Relaxed structures from a DFT study of these cases:
- B on Si's site with added H near the interface of HfO2 on Si(001)
- B on Si's site near the interface of HfO2 on Si(001)

They can include metastable forms and reference structures, such as a clean host or a free molecule. Learned potentials proposed many of the starting structures, and made any amorphous part.

A periodic cell (BH5Hf39O90Si103, charge -2), relaxed in r2SCAN:
238
Lattice="10.8885 0 0 0 10.8885 0 -0.3885 -0.5417 31.6355" pbc="T T T"
O 6.589 9.637 0.036
O 1.417 9.381 0.149
O 1.243 4.171 0.285
Si 7.697 8.41 0.399
Si 0.212 10.474 0.392
Si 5.513 10.804 0.539
Si 2.436 3.069 0.555
Si 0.018 5.204 0.647
Si 5.891 4.966 0.728
Si 2.479 8.255 0.693
Si 7.526 3.186 0.779
Si 1.27 1.318 1.692
Si 9.401 9.475 1.721
Si 4.034 4.094 1.93
Si 6.747 6.805 1.897
Si 4.011 9.545 1.891
Si 6.66 1.377 1.97
Si 9.368 4.051 1.963
Si 1.207 6.769 1.955
Si 2.607 0.029 3.193
Si 8.117 -0.019 3.178
Si 10.783 2.617 3.176
Si 5.341 8.141 3.242
Si 10.702 8.155 3.224
Si 5.277 2.685 3.338
Si 2.645 5.45 3.269
Si 8.1 5.493 3.319
Si 1.222 9.535 4.547
Si 9.437 1.317 4.596
Si 1.255 4.03 4.554
Si 6.684 4.091 4.617
Si 3.968 6.814 4.635
Si 6.729 9.518 4.561
Si 3.925 1.328 4.66
Si 9.44 6.817 4.681
Si 5.345 -0.036 5.949
Si 8.059 2.699 5.942
Si 2.578 8.174 5.946
Si 10.776 -0.026 5.968
Si 2.58 2.708 5.992
Si 5.32 5.437 5.989
Si 10.812 5.407 5.957
Si 8.046 8.175 5.985
Si 1.225 1.341 7.341
Si 6.692 1.339 7.324
Si 9.423 4.059 7.304
Si 1.256 6.784 7.338
Si 6.685 6.806 7.333
Si 3.964 9.506 7.308
Si 9.411 9.521 7.347
Si 3.956 4.069 7.352
Si 2.609 -0.02 8.669
Si 8.046 -0.016 8.712
Si 5.326 2.694 8.699
Si 10.758 2.707 8.694
Si 2.605 5.429 8.726
Si 8.062 5.43 8.654
Si 5.302 8.143 8.687
Si 10.765 8.146 8.695
Si 6.709 4.083 10.025
Si 9.402 6.774 10.047
Si 1.262 9.508 10.042
Si 3.939 1.329 10.058
Si 9.408 1.358 10.068
Si 1.227 4.052 10.077
Si 3.976 6.787 10.088
Si 6.653 9.501 10.053
Si -0.077 0.007 11.397
Si 5.287 -0.032 11.422
Si 2.582 2.676 11.444
Si 8.059 2.75 11.411
Si -0.125 5.434 11.427
Si 5.342 5.394 11.422
Si 7.987 8.093 11.395
Si 2.604 8.156 11.432
Si 9.394 9.497 12.623
Si 6.617 1.423 12.702
Si 3.974 4.031 12.779
Si 9.423 4.089 12.821
Si 6.66 6.731 12.843
Si 1.276 6.76 12.785
Si 3.933 9.509 12.837
Si 1.24 1.338 12.871
Si 8.031 0.028 13.871
Si 10.707 8.14 13.998
Si 5.258 2.66 14.207
Si -0.05 2.816 14.222
Si 2.649 5.365 14.168
Si 8.026 5.367 14.237
Si 5.252 8.078 14.18
Si 2.632 -0.002 14.272
Si 6.708 9.577 15.203
Si 9.297 1.375 15.279
Si 9.487 6.757 15.449
Si 1.163 9.409 15.422
Si 6.606 4.001 15.624
Si 1.502 3.978 15.701
Si 3.94 6.695 15.666
Si 3.896 1.438 15.76
H 1.163 1.251 16.392
Si 0.027 0.266 16.469
Si 8.14 8.336 16.519
Si 0.391 5.814 16.696
Si 1.996 7.607 16.66
Si 5.544 0.013 16.752
Si 7.721 2.279 16.79
B 3.003 2.966 17.091
Si 5.103 5.113 17.123
O 6.684 1.089 17.335
O 6.941 7.598 17.329
O 9.118 9.381 17.305
O 4.019 3.928 17.644
H 8.411 2.837 17.98
O 5.02 9.892 17.982
O 10.53 0.49 18.066
H 2.157 8.044 18.064
O -0.018 5.447 18.226
O 2.444 2.404 18.3
O 5.715 5.694 18.54
Hf 5.948 7.977 19.005
Hf 9.205 10.172 19.169
Hf 1.019 1.429 19.362
O 7.636 8.976 19.46
O 1.666 10.311 19.469
O 3.875 7.874 19.562
Hf 3.653 9.988 19.665
O 8.065 0.856 19.848
O 10.587 2.857 19.761
O 8.547 6.16 19.83
O 4.292 1.049 19.941
Hf 10.089 4.867 19.928
O 5.931 2.997 19.998
Hf 3.886 3.169 20.038
O 10.08 8.729 20.255
Hf 6.787 4.949 20.392
O 2.445 4.566 20.451
O 8.471 3.76 20.566
O 5.422 9.724 20.649
O 10.5 0.383 20.749
Hf 6.234 0.894 20.732
O 6.477 7.109 20.741
O 2.058 1.975 21.029
O 4.777 5.063 21.016
Hf 3.293 6.606 21.097
Hf 8.349 7.846 21.133
Hf 9.203 1.994 21.282
Hf 0.797 9.596 21.411
O 0.313 5.265 21.521
O 1.471 7.645 21.55
O 2.877 10.096 21.602
O 7.54 9.918 21.917
O 7.309 1.947 22.124
O 3.998 2.894 22.177
Hf 1.64 3.783 22.222
O 4.36 7.663 22.309
O 9.092 6.324 22.401
O -0.257 2.8 22.526
O 6.862 4.931 22.455
O 5.237 0.507 22.634
Hf 3.205 0.909 22.654
Hf 5.648 9.1 22.719
O 10.099 8.709 22.791
O 2.996 5.415 22.905
Hf 0.117 6.753 22.956
Hf 4.979 4.497 23.154
O 7.362 7.952 23.241
O 0.97 -0.327 23.279
O 9.16 0.759 23.407
O 2.004 2.22 23.64
Hf 8.575 9.738 23.685
Hf 0.167 1.457 24.041
Hf 6.775 1.488 24.021
O 0.818 5.026 24.031
Hf 7.772 5.998 23.975
O 5.999 3.242 24.338
O 1.595 7.697 24.322
O 3.277 -0.261 24.427
O 5.66 5.973 24.485
O 6.599 10.361 24.458
O 4.922 8.558 24.732
O 9.888 6.648 24.816
Hf 2.578 5.952 24.901
O 3.617 4.193 25.065
O 8.496 4.409 25.176
Hf 1.618 9.579 25.161
O 0.19 2.837 25.504
O 5.082 1.361 25.567
O 7.95 1.506 25.747
Hf 10.459 4.783 25.721
O 8.799 9.593 25.683
O 0.712 0.397 25.778
O 7.591 7.001 25.847
Hf 4.787 10.279 25.811
Hf 5.613 7.231 26.075
Hf 4.31 2.973 26.411
O 1.36 5.59 26.504
O 3.603 6.777 26.481
Hf 9.361 7.753 26.532
O 0.296 8.708 26.684
O 3.041 9.432 26.692
Hf 7.73 3.286 26.798
O 5.87 4.189 26.871
O 6.178 9.189 27.032
Hf 7.957 -0.123 27.261
Hf 0.42 1.81 27.321
O 2.435 2.676 27.34
O 9.711 3.359 27.326
O 9.861 5.975 27.489
O 9.778 0.464 27.842
O 4.436 0.328 27.914
O 7.073 1.722 28.002
Hf 2.224 6.587 28.063
O 6.007 6.748 28.133
O 8.852 8.867 28.198
O 1.39 0.185 28.518
Hf -0.128 9.689 28.65
Hf 3.051 9.872 28.629
O 4.672 2.951 28.745
O 7.773 4.346 28.709
O 3.596 5.272 28.71
Hf 5.788 4.882 28.859
O 1.607 8.394 28.924
Hf 10.003 4.593 28.995
O 6.93 -0.427 29.137
O 0.452 2.933 29.084
Hf 2.427 3.584 29.16
O 1.12 5.316 29.167
Hf 6.375 8.504 29.164
Hf 5.59 1.16 29.251
O 4.425 8.643 29.385
O 7.5 7.395 30.499
O 10.225 10.19 30.512
O 2.748 2.397 30.731
O 4.676 0.212 30.843
O 5.398 4.831 30.799
O 9.768 5.079 30.916
H 7.357 2.267 30.953
H 2.735 7.024 31.175

A periodic cell (BH5Hf39O90Si103, charge -1, net moment 1 μB), relaxed in r2SCAN:
238
Lattice="10.8885 0 0 0 10.8885 0 -0.3885 -0.5417 31.6355" pbc="T T T"
O 1.334 9.321 0.16
O 1.205 4.128 0.267
Si 7.641 8.362 0.376
Si 0.171 10.457 0.408
Si 5.364 10.696 0.429
Si 2.417 3.051 0.539
Si 7.454 3.153 0.74
Si 5.839 4.951 0.724
Si -0.009 5.165 0.658
Si 2.399 8.195 0.694
Si 1.25 1.289 1.683
Si 9.333 9.45 1.694
Si 6.547 1.31 1.849
Si 9.317 3.997 1.931
Si 3.987 4.077 1.93
Si 6.708 6.771 1.897
Si 3.94 9.475 1.882
Si 1.152 6.718 1.978
Si 8.024 -0.05 3.118
Si 2.563 -0.014 3.183
Si 10.739 2.573 3.155
Si 5.293 8.095 3.235
Si 10.636 8.123 3.207
Si 5.228 2.628 3.291
Si 2.599 5.41 3.281
Si 8.063 5.443 3.3
Si 1.207 3.981 4.546
Si 1.169 9.491 4.53
Si 6.68 9.482 4.54
Si 3.889 1.28 4.638
Si 9.37 1.268 4.553
Si 6.642 4.031 4.584
Si 3.927 6.771 4.635
Si 9.396 6.771 4.666
Si 5.305 -0.077 5.93
Si 10.713 -0.073 5.937
Si 8.02 2.653 5.916
Si 10.771 5.365 5.94
Si 2.532 8.133 5.929
Si 2.542 2.653 5.966
Si 5.284 5.381 5.965
Si 8.002 8.132 5.957
Si 1.177 1.291 7.307
Si 6.657 1.292 7.302
Si 3.921 4.009 7.327
Si 9.384 4.014 7.281
Si 1.219 6.736 7.321
Si 6.652 6.756 7.306
Si 3.925 9.463 7.286
Si 9.369 9.464 7.331
Si 2.566 -0.066 8.63
Si 8.033 5.39 8.627
Si 5.268 8.092 8.649
Si 8.006 -0.064 8.682
Si 5.301 2.648 8.674
Si 10.724 2.662 8.658
Si 2.568 5.367 8.687
Si 10.727 8.088 8.677
Si 3.9 1.284 10.016
Si 9.379 1.31 10.027
Si 6.692 4.04 10.002
Si 3.954 6.711 10.032
Si 9.375 6.711 10.044
Si 6.619 9.448 10.023
Si 1.232 9.458 10.007
Si 1.186 4.006 10.052
Si -0.112 -0.04 11.341
Si 2.574 8.062 11.349
Si 5.245 -0.076 11.365
Si 2.553 2.637 11.398
Si 8.06 2.713 11.374
Si 5.322 5.349 11.384
Si 10.733 5.364 11.433
Si 7.961 8.046 11.361
Si 6.596 1.39 12.618
Si 9.373 9.456 12.582
Si 3.943 3.992 12.734
Si 3.912 9.393 12.731
Si 1.207 1.293 12.809
Si 1.265 6.705 12.757
Si 6.65 6.673 12.811
Si 9.414 4.008 12.864
Si 8.017 0.022 13.783
Si 10.693 8.1 13.94
Si 2.549 -0.159 14.089
Si 5.275 2.641 14.111
Si 2.67 5.357 14.131
Si 5.255 8.048 14.124
Si 7.986 5.313 14.236
Si -0.031 2.706 14.271
Si 6.732 9.553 15.128
Si 9.239 1.308 15.291
Si 4.021 1.095 15.409
Si 9.481 6.726 15.405
Si 1.109 9.395 15.403
Si 6.53 3.975 15.635
Si 3.929 6.726 15.624
Si 1.447 4.072 15.686
H 3.128 1.93 16.256
Si 8.153 8.316 16.423
Si 10.332 10.599 16.533
Si 1.989 7.624 16.641
Si 5.591 -0.083 16.718
Si 0.354 5.871 16.715
Si 7.665 2.261 16.774
Si 5.069 5.206 17.113
O 9.204 9.472 17.203
O 6.63 1.065 17.329
B 2.669 3.485 17.326
O 7.019 7.632 17.334
O 3.875 4.117 17.683
O 10.591 0.448 17.996
H 8.369 2.804 17.963
H 2.2 8.08 18.035
O 5.022 9.849 17.952
O -0.024 5.464 18.244
O 2.264 2.632 18.317
O 5.71 5.766 18.523
Hf 5.972 8.019 18.991
Hf 9.214 10.263 19.281
Hf 0.987 1.462 19.412
O 7.699 9.018 19.394
O 1.679 10.367 19.509
O 3.905 7.921 19.579
Hf 3.675 10.031 19.679
O 10.544 2.873 19.775
O 8.554 6.187 19.844
O 8.06 0.923 19.876
O 4.286 1.114 19.859
O 5.937 3.052 20.017
Hf 10.093 4.901 19.964
Hf 3.892 3.229 20.157
O 10.097 8.791 20.302
Hf 6.805 5 20.424
O 2.456 4.631 20.495
O 8.474 3.809 20.633
O 5.475 9.802 20.621
O 10.484 0.428 20.748
Hf 6.208 0.978 20.736
O 6.494 7.172 20.734
O 2.062 2.023 21.041
O 4.796 5.106 21.041
Hf 3.326 6.668 21.132
Hf 8.355 7.894 21.163
Hf 9.195 2.046 21.355
O 0.321 5.319 21.548
Hf 0.847 9.636 21.455
O 1.506 7.697 21.571
O 2.936 10.119 21.61
O 7.628 9.909 21.882
O 7.297 1.981 22.164
O 4.013 2.93 22.214
Hf 1.649 3.858 22.279
O 4.407 7.723 22.329
O 9.126 6.404 22.416
O -0.243 2.864 22.547
O 6.885 4.988 22.48
O 5.226 0.535 22.624
Hf 3.179 0.916 22.726
Hf 5.69 9.167 22.734
O 3.027 5.482 22.936
O 10.19 8.79 22.861
Hf 0.151 6.815 22.994
O 1.069 -0.189 23.238
Hf 5 4.565 23.203
O 7.396 7.997 23.251
O 9.203 0.806 23.393
O 2.023 2.304 23.672
Hf 8.612 9.789 23.713
Hf 7.822 6.046 24.009
Hf 0.192 1.524 24.075
Hf 6.779 1.527 24.075
O 0.856 5.084 24.059
O 1.636 7.77 24.345
O 5.97 3.279 24.377
O 6.653 10.396 24.41
O 3.298 -0.208 24.48
O 5.715 6.024 24.511
O 9.929 6.694 24.838
O 4.958 8.626 24.754
Hf 2.612 6.029 24.95
O 3.654 4.273 25.092
O 8.539 4.453 25.212
Hf 1.655 9.618 25.258
O 0.244 2.898 25.536
O 5.128 1.374 25.599
O 8.838 9.646 25.707
O 0.713 0.437 25.781
O 7.982 1.544 25.762
Hf 10.51 4.842 25.767
O 7.645 7.072 25.842
Hf 4.78 10.31 25.888
Hf 5.669 7.291 26.093
Hf 4.375 3.027 26.408
O 3.658 6.862 26.495
O 1.407 5.696 26.551
Hf 9.403 7.804 26.57
O 0.337 8.752 26.719
Hf 7.797 3.312 26.848
O 3.047 9.528 26.777
O 5.94 4.209 26.894
O 6.224 9.231 27.049
Hf 8.003 -0.11 27.317
O 2.503 2.72 27.345
Hf 0.475 1.855 27.355
O 9.774 3.412 27.357
O 9.889 6.025 27.514
O 4.495 0.346 27.946
O 9.817 0.525 27.866
O 7.098 1.724 28.028
Hf 2.342 6.69 28.128
O 6.115 6.755 28.11
O 8.894 8.927 28.218
O 1.434 0.247 28.543
O 7.828 4.349 28.743
O 3.679 5.304 28.685
Hf -0.071 9.748 28.688
O 4.733 2.97 28.761
Hf 3.123 9.956 28.807
Hf 5.859 4.91 28.885
Hf 10.09 4.651 29.024
O 1.638 8.487 28.989
O 0.528 2.997 29.091
O 6.933 -0.426 29.195
Hf 2.505 3.635 29.165
O 1.202 5.388 29.185
O 4.368 8.452 29.227
Hf 6.357 8.495 29.186
Hf 5.636 1.187 29.289
O 7.484 7.348 30.477
O 10.228 10.237 30.524
O 4.432 -0.035 30.65
O 2.783 2.42 30.731
O 5.372 4.851 30.802
H 7.265 2.273 30.89
O 9.781 5.107 30.925
H 2.658 6.978 31.167
O 6.088 9.003 31.563

A periodic cell (BH5Hf39O90Si103, charge -1, net moment 1 μB), relaxed in r2SCAN:
238
Lattice="10.8885 0 0 0 10.8885 0 -0.3885 -0.5417 31.6355" pbc="T T T"
O 1.331 9.328 0.163
O 1.179 4.125 0.295
Si 7.639 8.386 0.385
Si 0.165 10.465 0.384
Si 5.378 10.727 0.442
Si 2.409 3.066 0.535
Si 7.448 3.172 0.745
Si 5.833 4.969 0.714
Si 10.866 5.182 0.65
Si 2.402 8.208 0.691
Si 1.235 1.301 1.67
Si 9.332 9.471 1.695
Si 6.542 1.338 1.87
Si 9.299 4.024 1.932
Si 3.977 4.098 1.925
Si 6.694 6.79 1.895
Si 3.932 9.502 1.877
Si 1.142 6.737 1.972
Si 8.018 -0.03 3.122
Si 10.723 2.59 3.143
Si 2.544 0.003 3.176
Si 5.276 8.116 3.229
Si 10.627 8.142 3.205
Si 5.211 2.656 3.297
Si 2.584 5.428 3.277
Si 8.041 5.464 3.302
Si 1.184 4 4.534
Si 1.152 9.512 4.529
Si 6.66 9.504 4.533
Si 3.862 1.305 4.632
Si 9.354 1.294 4.551
Si 6.62 4.058 4.588
Si 3.907 6.795 4.629
Si 9.375 6.795 4.66
Si 5.279 -0.055 5.925
Si 10.692 -0.049 5.938
Si 7.996 2.675 5.918
Si 10.746 5.383 5.934
Si 2.509 8.154 5.931
Si 2.509 2.676 5.965
Si 5.258 5.407 5.969
Si 7.976 8.155 5.956
Si 1.148 1.315 7.313
Si 6.625 1.317 7.297
Si 3.884 4.038 7.322
Si 9.357 4.038 7.281
Si 1.189 6.756 7.315
Si 6.622 6.786 7.308
Si 3.898 9.488 7.286
Si 9.338 9.492 7.326
Si 2.535 -0.046 8.644
Si 7.999 5.412 8.634
Si 7.97 -0.041 8.689
Si 5.255 2.669 8.671
Si 10.689 2.686 8.673
Si 2.537 5.397 8.701
Si 5.237 8.123 8.666
Si 10.694 8.11 8.673
Si 3.867 1.307 10.03
Si 9.329 1.338 10.036
Si 6.629 4.07 9.988
Si 9.341 6.742 10.043
Si 1.193 9.47 10.008
Si 6.582 9.482 10.042
Si 1.16 4.026 10.061
Si 3.912 6.754 10.051
Si 10.735 -0.028 11.347
Si 5.204 -0.051 11.415
Si 2.521 2.654 11.431
Si 7.969 2.736 11.374
Si 5.275 5.378 11.404
Si 10.703 5.396 11.44
Si 2.533 8.106 11.397
Si 7.921 8.07 11.385
Si 9.338 9.473 12.598
Si 6.518 1.439 12.679
Si 1.162 1.288 12.812
Si 3.913 4.018 12.762
Si 9.326 4.047 12.804
Si 1.239 6.717 12.79
Si 6.596 6.712 12.829
Si 3.857 9.446 12.798
Si 7.968 0.045 13.816
Si 10.674 8.128 13.987
Si 2.541 -0.063 14.21
Si -0.146 2.733 14.172
Si 5.194 2.689 14.235
Si 2.627 5.338 14.209
Si 7.952 5.348 14.241
Si 5.177 8.047 14.188
Si 6.615 9.623 15.123
Si 9.228 1.322 15.298
Si 9.447 6.737 15.419
Si 1.109 9.396 15.454
Si 3.775 1.375 15.644
Si 1.371 3.89 15.606
Si 6.543 4.036 15.675
Si 3.929 6.668 15.738
Si 8.099 8.394 16.429
H 1.323 1.452 16.516
Si 10.327 -0.268 16.571
Si 5.475 0.037 16.748
Si 0.358 5.772 16.707
Si 1.961 7.577 16.681
B 2.205 2.261 16.821
Si 7.668 2.293 16.787
O 9.154 9.51 17.182
O 6.602 1.118 17.31
Si 5.187 5.207 17.309
O 6.905 7.784 17.281
O 4.971 9.918 17.945
H 8.381 2.808 17.981
O 4.227 4.131 18.017
O 10.525 0.425 18.05
H 2.084 7.99 18.098
O 2.356 2.356 18.238
O -0.037 5.399 18.221
O 5.964 5.904 18.593
Hf 6.006 8.047 19.075
Hf 9.207 10.265 19.337
Hf 1 1.417 19.414
O 7.758 8.961 19.399
O 1.678 10.316 19.501
O 3.929 7.932 19.568
Hf 3.683 10.046 19.689
O 10.559 2.845 19.769
Hf 3.913 3.274 19.848
O 8.048 0.932 19.89
O 4.296 1.129 19.869
O 8.605 6.187 19.859
O 5.983 3.067 20.049
Hf 10.122 4.867 19.98
O 10.16 8.761 20.259
O 2.474 4.574 20.446
Hf 6.847 5.022 20.456
O 5.516 9.808 20.596
Hf 6.202 1.069 20.741
O 8.506 3.803 20.651
O 10.469 0.385 20.79
O 6.552 7.224 20.843
O 2.034 1.955 21.043
O 4.821 5.146 20.993
Hf 3.344 6.648 21.11
Hf 8.465 7.866 21.195
Hf 9.224 2.035 21.374
Hf 0.858 9.593 21.45
O 0.38 5.277 21.538
O 1.519 7.664 21.564
O 2.936 10.126 21.613
O 7.724 9.842 21.858
O 7.33 2.001 22.187
O 3.993 2.944 22.17
Hf 1.731 3.792 22.233
O 4.396 7.736 22.306
O 9.15 6.305 22.424
O -0.199 2.832 22.547
O 6.887 4.938 22.5
O 5.274 0.536 22.608
Hf 3.247 0.944 22.668
Hf 5.766 9.103 22.671
O 10.161 8.693 22.794
O 3.044 5.474 22.904
Hf 0.179 6.751 22.986
Hf 4.986 4.511 23.151
O 1.005 -0.304 23.296
O 7.454 7.962 23.296
O 9.21 0.804 23.412
O 2.057 2.241 23.67
Hf 8.653 9.767 23.706
Hf 7.828 6.003 24.012
Hf 0.224 1.487 24.07
Hf 6.818 1.503 24.08
O 0.886 5.045 24.059
O 1.641 7.735 24.333
O 3.314 -0.226 24.448
O 5.922 3.23 24.39
O 6.701 10.369 24.358
O 5.713 5.986 24.499
O 5.005 8.596 24.717
O 9.949 6.658 24.837
Hf 2.632 6.004 24.924
O 3.645 4.241 25.048
O 8.556 4.407 25.212
Hf 1.67 9.605 25.206
O 0.257 2.864 25.53
O 5.185 1.316 25.603
Hf 10.532 4.809 25.75
O 8.859 9.612 25.705
O 0.755 0.418 25.796
O 8.003 1.517 25.779
Hf 4.793 10.266 25.841
O 7.661 7.007 25.865
Hf 5.684 7.256 26.062
Hf 4.417 3.003 26.331
O 1.429 5.656 26.536
O 3.673 6.838 26.479
Hf 9.419 7.77 26.556
O 0.354 8.727 26.713
O 3.073 9.491 26.75
Hf 7.825 3.29 26.86
O 5.955 4.178 26.888
O 6.246 9.209 27.029
Hf 8.021 -0.129 27.308
Hf 0.505 1.83 27.343
O 2.544 2.692 27.315
O 9.8 3.385 27.362
O 9.923 5.997 27.512
O 4.512 0.325 27.93
O 9.842 0.495 27.854
O 7.132 1.71 28.043
Hf 2.34 6.659 28.094
O 6.113 6.733 28.1
O 8.91 8.893 28.213
O 1.454 0.22 28.548
O 7.84 4.338 28.742
O 3.694 5.295 28.67
Hf -0.054 9.717 28.659
Hf 3.137 9.925 28.749
O 4.751 2.956 28.783
Hf 5.867 4.889 28.87
Hf 10.127 4.628 29.013
O 1.662 8.452 28.975
O 0.568 2.974 29.083
Hf 2.547 3.611 29.13
Hf 6.388 8.48 29.146
O 6.954 -0.446 29.185
O 1.227 5.361 29.185
Hf 5.644 1.164 29.266
O 4.416 8.482 29.269
O 7.486 7.365 30.496
O 10.225 10.223 30.504
O 4.473 0.013 30.68
O 2.784 2.441 30.743
O 5.375 4.867 30.798
H 7.285 2.278 30.91
O 9.783 5.112 30.913
H 2.667 6.981 31.177
O 6.107 9.036 31.622

A periodic cell (BH5Hf39O90Si103, charge -2), relaxed in r2SCAN:
238
Lattice="10.8885 0 0 0 10.8885 0 -0.3885 -0.5417 31.6355" pbc="T T T"
O 6.573 9.627 0.005
O 1.402 9.37 0.138
O 1.233 4.161 0.274
Si 7.687 8.406 0.384
Si 0.208 10.474 0.381
Si 2.436 3.069 0.538
Si 5.492 10.794 0.511
Si 0.014 5.199 0.64
Si 5.883 4.966 0.717
Si 2.467 8.248 0.684
Si 7.514 3.182 0.765
Si 1.269 1.314 1.68
Si 9.391 9.473 1.705
Si 6.643 1.368 1.946
Si 9.359 4.043 1.95
Si 4.027 4.092 1.92
Si 1.199 6.762 1.95
Si 6.74 6.801 1.887
Si 4 9.537 1.879
Si 2.598 0.022 3.186
Si 8.101 -0.026 3.161
Si 10.776 2.608 3.164
Si 5.331 8.133 3.233
Si 10.69 8.149 3.213
Si 5.267 2.676 3.324
Si 2.637 5.442 3.262
Si 8.091 5.485 3.31
Si 1.247 4.021 4.545
Si 1.21 9.525 4.54
Si 9.425 1.306 4.582
Si 6.675 4.08 4.608
Si 3.96 6.805 4.628
Si 6.719 9.51 4.552
Si 3.917 1.321 4.652
Si 9.431 6.809 4.672
Si 5.335 -0.046 5.942
Si 8.05 2.687 5.933
Si 10.803 5.396 5.949
Si 2.566 8.162 5.939
Si 10.759 -0.039 5.962
Si 2.571 2.7 5.984
Si 5.31 5.425 5.984
Si 8.035 8.165 5.977
Si 1.212 1.333 7.327
Si 6.684 1.327 7.317
Si 9.413 4.047 7.295
Si 1.246 6.77 7.334
Si 6.676 6.794 7.326
Si 3.952 9.495 7.3
Si 9.398 9.503 7.35
Si 3.947 4.057 7.353
Si 8.05 5.414 8.647
Si 2.592 -0.031 8.653
Si 8.03 -0.03 8.713
Si 5.321 2.678 8.697
Si 10.75 2.697 8.685
Si 2.594 5.418 8.73
Si 5.288 8.128 8.681
Si 10.753 8.124 8.697
Si 3.921 1.313 10.045
Si 6.7 4.072 10.026
Si 1.254 9.495 10.031
Si 9.4 1.347 10.059
Si 1.217 4.034 10.079
Si 9.394 6.739 10.053
Si 3.968 6.778 10.091
Si 6.632 9.484 10.056
Si 5.249 -0.052 11.422
Si -0.086 -0.009 11.383
Si 2.582 2.665 11.441
Si 8.06 2.74 11.408
Si -0.13 5.404 11.449
Si 5.316 5.367 11.426
Si 2.583 8.143 11.431
Si 7.973 8.066 11.384
Si 9.381 9.477 12.601
Si 6.584 1.425 12.667
Si 3.922 4.045 12.802
Si 1.3 6.72 12.79
Si 6.645 6.706 12.833
Si 1.233 1.323 12.855
Si 9.434 4.039 12.858
Si 3.9 9.49 12.861
Si 7.985 0.008 13.815
Si -0.169 8.123 13.962
Si 5.253 2.674 14.184
Si 2.523 5.25 14.238
Si 8.023 5.348 14.231
Si 5.218 8.03 14.178
Si 2.603 0.016 14.295
Si -0.04 2.733 14.267
Si 6.681 9.556 15.159
Si 9.262 1.286 15.262
Si 9.528 6.718 15.42
Si 1.152 9.393 15.435
Si 6.61 3.993 15.625
Si 3.902 6.625 15.624
Si 3.925 1.443 15.745
Si 1.291 3.696 16.073
Si 8.136 8.295 16.418
Si 10.323 10.559 16.52
Si 1.995 7.561 16.646
Si 5.55 0.002 16.729
Si 7.723 2.253 16.767
Si 0.388 5.776 16.753
H 0.453 2.804 17.147
B 3.061 2.946 17.104
Si 5.11 5.128 17.116
O 9.182 9.448 17.189
O 6.689 1.064 17.334
O 7.003 7.62 17.334
O 4.065 3.928 17.663
H 8.436 2.798 17.949
O 10.551 0.396 17.991
H 2.145 8.015 18.049
O 5.015 9.893 17.962
O 2.586 2.333 18.339
O -0.051 5.597 18.31
O 5.718 5.748 18.525
Hf 5.951 8.017 18.989
Hf 0.978 1.505 19.246
Hf 9.199 10.254 19.264
O 7.676 9.011 19.393
O 1.665 10.381 19.463
O 3.88 7.911 19.551
Hf 3.647 10.025 19.647
O 10.568 2.904 19.785
O 8.507 6.188 19.829
O 8.059 0.92 19.854
O 4.298 1.064 19.994
O 5.931 3.021 19.996
Hf 3.88 3.18 20.001
Hf 10.068 4.915 19.966
O 10.083 8.765 20.261
O 2.454 4.592 20.417
Hf 6.772 4.98 20.383
O 8.452 3.794 20.591
O 5.446 9.75 20.614
O 10.468 0.416 20.71
Hf 6.225 0.934 20.746
O 6.467 7.18 20.74
O 2.025 1.997 20.974
O 4.779 5.106 21.006
Hf 3.288 6.633 21.075
Hf 8.348 7.87 21.132
Hf 9.204 2.042 21.309
Hf 0.82 9.639 21.392
O 0.34 5.302 21.524
O 1.472 7.687 21.531
O 2.898 10.092 21.584
O 7.58 9.924 21.873
O 7.307 1.976 22.146
O 3.976 2.927 22.153
Hf 1.656 3.8 22.189
O 4.355 7.687 22.297
O 6.859 4.963 22.449
O 9.108 6.352 22.377
O -0.253 2.847 22.531
O 5.235 0.524 22.624
Hf 3.198 0.931 22.611
Hf 5.658 9.108 22.684
O 10.123 8.747 22.803
O 2.994 5.447 22.886
Hf 0.134 6.792 22.951
Hf 4.968 4.531 23.137
O 1.004 -0.271 23.238
O 7.376 7.975 23.225
O 9.19 0.782 23.38
O 2.017 2.248 23.615
Hf 8.586 9.771 23.674
Hf 0.185 1.494 24.032
Hf 6.761 1.514 24.035
O 0.826 5.061 24.03
Hf 7.782 6.021 23.966
O 5.951 3.261 24.338
O 1.607 7.732 24.307
O 3.285 -0.231 24.41
O 6.615 10.38 24.422
O 5.671 5.995 24.475
O 4.936 8.579 24.711
O 9.891 6.672 24.801
Hf 2.581 5.982 24.89
O 3.613 4.229 25.05
Hf 1.631 9.61 25.147
O 8.503 4.428 25.167
O 0.213 2.869 25.498
O 5.106 1.367 25.572
O 7.959 1.532 25.735
Hf 10.47 4.812 25.711
O 8.806 9.62 25.673
O 0.714 0.42 25.757
O 7.602 7.027 25.83
Hf 4.788 10.291 25.796
Hf 5.625 7.254 26.062
Hf 4.336 3.004 26.377
O 1.368 5.628 26.5
O 3.614 6.808 26.469
Hf 9.372 7.78 26.52
O 0.303 8.736 26.668
O 3.043 9.465 26.682
Hf 7.752 3.307 26.804
O 5.891 4.21 26.861
O 6.185 9.208 27.017
Hf 7.969 -0.106 27.259
Hf 0.439 1.834 27.31
O 2.46 2.696 27.319
O 9.731 3.384 27.318
O 9.868 6.001 27.48
O 9.79 0.491 27.829
O 4.452 0.339 27.906
O 7.086 1.736 27.996
Hf 2.248 6.616 28.058
O 6.029 6.762 28.116
O 8.862 8.893 28.186
O 1.402 0.21 28.504
Hf -0.114 9.714 28.636
Hf 3.066 9.897 28.63
O 4.689 2.967 28.73
O 7.788 4.361 28.705
O 3.618 5.292 28.692
Hf 5.804 4.9 28.853
O 1.615 8.422 28.912
Hf 10.03 4.618 28.986
O 6.935 -0.415 29.13
O 0.477 2.957 29.067
Hf 2.454 3.602 29.141
Hf 5.599 1.176 29.244
O 1.142 5.339 29.158
Hf 6.377 8.514 29.155
O 4.419 8.624 29.348
O 7.497 7.393 30.482
O 10.233 10.205 30.499
O 2.758 2.414 30.716
O 4.646 0.186 30.803
O 5.396 4.837 30.789
H 7.341 2.267 30.935
O 9.776 5.087 30.905
H 2.724 7.02 31.164
